{"compound": "low-density amorphous structure of InGaZnO₄ at 5.53 grams per cubic centimetre", "system": "Zn atom (bonded to 5 O at 1.95 to 2.30 Å), quenched sample no. 7, free of defects", "method": "HSE06 on r2SCAN geometries", "remark": "such values missed their lab check; a learned potential made the glass", "quadrupole coupling C_Q of ⁶⁷Zn [MHz]": 25.0}